First-principles data

ordered Sn0.5Si0.5O2 (space group C2221, No. 20), niobium dopant on a silicon site, 1 in 4 | DFT (PBE) | theoretical largest E_g near the Fermi energy: 2.798 eV | theoretical energy gap between occupied and unoccupied states: 0.000 eV
Ga6Te3SeS2, neutral Te-on-S antisite in a sheet, 36-atom cell | hybrid DFT (HSE06) | theoretical largest E_g near the Fermi energy: 2.006 eV | theoretical energy gap between occupied and unoccupied states: 2.006 eV
ordered CdS0.5Se0.5 (space group P3m1, No. 156), zinc dopant on a cadmium site (next to 1 S and 3 Se), 1 in 16 | HSE06@PBE | theoretical largest E_g near the Fermi energy: 1.627 eV | theoretical energy gap between occupied and unoccupied states: 1.627 eV
SrB4S7 (space group Pmn21, No. 31) | PBEsol+D3(BJ) | theoretical largest E_g near the Fermi energy: 2.614 eV | theoretical energy gap between occupied and unoccupied states: 2.614 eV